Calculated properties

| Formula | Symmetry | Theory | Result |
|---|---|---|---|
| Bi2SbAs | R-3m | r²SCAN+rVV10 | states at the Fermi level per eV per atom of its element (Bi 6s) 0.022; states at the Fermi level per eV per atom of its element (Bi 6p) 0.047; states at the Fermi level per eV per atom of its element (Sb 5s) 0.004; states at the Fermi level per eV per atom of its element (Sb 5p) 0.18; states at the Fermi level per eV per atom of its element (As 4s) 0.004; states at the Fermi level per eV per atom of its element (As 4p) 0.18 |
| Ba5RhAu2 | Pbam | DFT-r2SCAN | states at the Fermi level per eV per atom of its element (Ba 5d) 0.79; states at the Fermi level per eV per atom of its element (Rh 4d) 0.11; states at the Fermi level per eV per atom of its element (Au 5d) 0.031 |
| Mg5Ga2Al | P6_3/mmc | DFT-r2SCAN | states at the Fermi level per eV per atom of its element (Ga 4s) 0.047; states at the Fermi level per eV per atom of its element (Ga 4p) 0.43; states at the Fermi level per eV per atom of its element (Al 3p) 0.26 |
| CoRuP | Pnma | DFT-r2SCAN | states at the Fermi level per eV per atom of its element (Co 3d) 0.64; states at the Fermi level per eV per atom of its element (Ru 4d) 0.76; states at the Fermi level per eV per atom of its element (P 3p) 0.083 |
| Sc6GeTe2 | Pnma | DFT-r2SCAN | states at the Fermi level per eV per atom of its element (Sc 3d) 0.85; states at the Fermi level per eV per atom of its element (Ge 4s) 0.004; states at the Fermi level per eV per atom of its element (Ge 4p) 0.060; states at the Fermi level per eV per atom of its element (Te 5s) 0.004; states at the Fermi level per eV per atom of its element (Te 5p) 0.037 |
| La2Ir4Sn3Ge | P-4m2 | DFT-r2SCAN | states at the Fermi level per eV per atom of its element (Ge 4p) 0.50 |
| YCu2AgP2 | P-3m1 | DFT-r2SCAN | states at the Fermi level per eV per atom of its element (Y 4d) 0.14; states at the Fermi level per eV per atom of its element (Cu 3d) 0.041; states at the Fermi level per eV per atom of its element (Ag 4d) 0.013; states at the Fermi level per eV per atom of its element (P 3p) 0.099 |
| Sr3In4Sn2 | C2/m | DFT-r2SCAN | states at the Fermi level per eV per atom of its element (Sr 4d) 0.20; states at the Fermi level per eV per atom of its element (In 5s) 0.054; states at the Fermi level per eV per atom of its element (In 5p) 0.16; states at the Fermi level per eV per atom of its element (Sn 5s) 0.043; states at the Fermi level per eV per atom of its element (Sn 5p) 0.11 |
| Y2Sc2C3 | C2/m | DFT-r2SCAN | states at the Fermi level per eV per atom of its element (Y 4d) 0.081; states at the Fermi level per eV per atom of its element (Sc 3d) 0.069; states at the Fermi level per eV per atom of its element (C 2p) 0.13 |
| Ta2Co3Ir3 | Pmmm | DFT-r2SCAN | states at the Fermi level per eV per atom of its element (Ta 5d) 0.18; states at the Fermi level per eV per atom of its element (Co 3d) 0.78; states at the Fermi level per eV per atom of its element (Ir 5d) 0.48 |
| NiPt | Pm | DFT-r2SCAN | states at the Fermi level per eV per atom of its element (Ni 3d) 0.84; states at the Fermi level per eV per atom of its element (Pt 5d) 0.52 |
| CaCu | R-3m | r²SCAN+rVV10 | states at the Fermi level per eV per atom of its element (Ca 3d) 0.47; states at the Fermi level per eV per atom of its element (Cu 3d) 0.063 |
| CaY12Ni6 | Im-3 | DFT-r2SCAN | states at the Fermi level per eV per atom of its element (Ca 3d) 0.29; states at the Fermi level per eV per atom of its element (Y 4d) 1.03; states at the Fermi level per eV per atom of its element (Ni 3d) 0.34 |
| Li2RuO4 | P4_122 | DFT-r2SCAN | states at the Fermi level per eV per atom of its element (Ru 4d) 0.52; states at the Fermi level per eV per atom of its element (O 2p) 0.17 |
| Pd2AuSn4 | R-3m | DFT-r2SCAN | states at the Fermi level per eV per atom of its element (Pd 4d) 0.19; states at the Fermi level per eV per atom of its element (Au 5d) 0.11; states at the Fermi level per eV per atom of its element (Sn 5s) 0.079; states at the Fermi level per eV per atom of its element (Sn 5p) 0.35 |
| MoCo2Rh | Ama2 | DFT-r2SCAN | states at the Fermi level per eV per atom of its element (Mo 4d) 0.54; states at the Fermi level per eV per atom of its element (Co 3d) 0.57; states at the Fermi level per eV per atom of its element (Rh 4d) 0.47 |